formula	space group	theory	powder d_eff [pm/V]	maximum second-order NLO coefficient d for co-polarized fundamental and SH waves [pm/V]	Miller δ [pm/V]
triclinic SeF	P1, triclinic	r2SCAN	25.5	55.6	0.570